DFT results

C15H16BrNO5 (P-1) was studied in r2SCAN+rVV10 shifted to the HSE06 gap, where its onset of direct absorption at 1 per μm equals 3.83 eV, its calculated onset above band gap equals 0.30 eV, its onset of direct absorption at 10 per μm equals 4.94 eV, its direct absorption at 589 nm equals 0.00 per μm and its efficiency of an ideal solar cell 0.5 μm thick by direct absorption equals 0.3 %.
Within r2SCAN, Na2MoO4 (Fddd) is found to have an electron mass (along b) of 1.8 m_e, an electron mass (along a) of 2.2 m_e and an electron mass (along c) of 4.5 m_e.
Within HSE06, HfZrO4 (P21) is found to have a calculated band gap of 5.7 eV.
Within HSE06, TlIO2Cl2 (Cmcm) is found to have a calculated least direct gap of 2.62 eV, a calculated band gap with spin-orbit coupling of 1.90 eV and a calculated least direct gap with spin-orbit coupling of 2.51 eV.
YFeAl (Imma) was studied in r2SCAN, where its quadrupole coupling size (Al) equals 4.99 MHz and its highest NQR line (Al) equals 1.50 MHz.
Within r2SCAN+rVV10, GdAuSnTe3 (Cmcm) is found to have a mean Bader basin volume (Gd) of 18.2 Å³, a mean Bader basin volume (Au) of 24.9 Å³, a mean Bader basin volume (Sn) of 25.4 Å³ and a mean Bader basin volume (Te) of 35.1 Å³.
Within r2SCAN+rVV10, Ba3Pd6Sb2As (P-3m1) is found to have a quadrupole coupling size (As) of 86.0 MHz and a highest NQR line (As) of 43.0 MHz.
Within r2SCAN+rVV10, CuB2C8N8 (C2/m) is found to have a hole density of states mass of 16 m_e, an effective density of valence states at 300 K of 1.7e+21 per cm³, a distance to the next valence band of its spin of 1.23 eV and a distance to the valence top of the other spin of 0.69 eV.
AuSb2 (Pnnm) was studied in r2SCAN+rVV10, where its mean Bader basin volume (Au) equals 24.2 Å³ and its mean Bader basin volume (Sb) equals 27.1 Å³.
The 121Sb Mössbauer spectrum of Ba4Sr2Y3Sb3O18 (P1) was studied in r2SCAN, where its mean isomer shift against InSb equals 8.41 mm/s.
Within r2SCAN, Mn3S4 (P-1) is found to have a hole mass (at 18° from the normal to the ab plane) of 0.61 m_e, a hole mass (at 11° from [1−10]) of 1.4 m_e and a hole mass (at 26° from a) of 3.5 m_e.
Within r2SCAN+U, Cu6TaO8 (F222) is found to have a calculated band gap of 0.0 eV.
Within r2SCAN, Y3MgAgAu2Cd2 (Amm2) is found to have an energy of formation of -0.6 eV per atom.
Zn2SiO5 (Imm2) was studied in r2SCAN + spin-orbit coupling, where its valence spin splitting equals 1 meV and its conduction spin splitting equals 0.00 meV.
ZrRhPdGa (I-4m2) was studied in r2SCAN, where its volume equals 16 Å³ per atom.
Within r2SCAN+rVV10, Ge3Te2Se (P3m1) is found to have a shear modulus of 27.5 GPa, a Young's modulus of 66.9 GPa, a Poisson ratio of 0.22, a density of 5.96 g/cm³, a hydrostatic bulk modulus of 35.6 GPa and a universal anisotropy index of 2.9.